Calculated properties

* MoBr4(g) + 4/3 SiH3CH3(g) → Mo(s) + 4/3 SiBr3CH3(g) + 2 H2(g): ωB97M(2) with measured sublimation enthalpies (remark: the same calculation in ωB97M-V missed its lab check) ΔHr at 298 K -3.20 eV
* the reaction Rh(acac)(cod)(g) + 67/2 H2O2(g) → Rh(s) + 13 CO2(g) + 43 H2O(g), acac: acetylacetonate, cod: 1,5-cyclooctadiene: ωB97M-V with measured sublimation enthalpies (remark: this method missed its lab check) ΔHr at 298 K -109.49 eV
* reaction Ru(C2H5)Cp(CO)2(g) + 5 NH3(g) → Ru(s) + C2H4(g) + 5 HCN(g) + 2 CO(g) + 8 H2(g): ωB97M(2) with measured sublimation enthalpies (remark: the same calculation in ωB97M-V missed its lab check) ΔHr at 298 K 10.37 eV
* overall reaction MoF6(g) + (7/2) SiH3N(CH3)2(g) = MoSi2(s) + (3/2) SiF4(g) + (7/2) HN(CH3)2(g) + (7/2) H2(g): ωB97M(2) with measured sublimation enthalpies and rev-vdW-DF2's formation energy of the solid (remark: the same calculation in ωB97M-V missed its lab check) ΔHr at 298 K -8.81 eV
* reaction 31 NiCp2(g) + 6 Si2Cl6(g) + 49 H2(g) → Ni31Si12(s) + 62 CpH(g) + 36 HCl(g): ωB97M-V with measured sublimation enthalpies and rev-vdW-DF2's formation energy of the solid (remark: this method missed its lab check) ΔHr at 298 K -18.73 eV
* reaction Ir(CH2CHCH2)3(g) + 21 O3(g) → Ir(s) + 9 CO2(g) + 9/2 H2(g) + 21 O2(g) + 3 H2O(g): CCSD(T) with measured sublimation enthalpies ΔHr at 298 K -77.97 eV
* reaction 3 AlH(CH3)2(g) + CoCl2(g) → CoAl(s) + 2 AlH(CH3)Cl(g) + 1/2 H2(g) + 4 CH3(g): ωB97M-V with measured sublimation enthalpies and rev-vdW-DF2's formation energy of the solid (remark: this method missed its lab check) ΔHr at 298 K 2.13 eV
* reaction Co(iPr-amd)2(g) + Si2H6(g) → CoSi2(s) + 2 CH3CCH(g) + 4 CH3CN(g) + C2H4(g) + 8 H2(g), iPr-amd: N,N'-diisopropylacetamidinate: ωB97M-V with measured sublimation enthalpies and rev-vdW-DF2's formation energy of the solid (remark: this method missed its lab check) ΔHr at 298 K 7.30 eV
* reaction Cu(hfac)2(g) + 2 [Al(N(CH3)2)3]2(g) + 4 H2(g) → CuAl2(s) + 2 Al(N(CH3)2)2(hfac)(g) + 8 HN(CH3)2(g), hfac: hexafluoroacetylacetonate: ωB97M(2) with measured sublimation enthalpies and rev-vdW-DF2's formation energy of the solid (remark: the same calculation in ωB97M-V missed its lab check) ΔHr at 298 K 1.66 eV
* reaction 2 PtCl2(CO)2(g) + 2 SiH2I2(g) → Pt2Si(s) + SiCl4(g) + 4 CO(g) + 2 H2(g) + 2 I2(g): ωB97M-V with measured sublimation enthalpies and rev-vdW-DF2's formation energy of the solid (remark: this method missed its lab check) ΔHr at 298 K -2.67 eV
* reaction Ti(C6H6)2(g) + 3 SiH3Cl(g) → TiSi2(s) + 2 C6H6(g) + SiHCl3(g) + 4 H2(g): ωB97M-V with measured sublimation enthalpies and rev-vdW-DF2's formation energy of the solid (remark: this method missed its lab check) ΔHr at 298 K -2.97 eV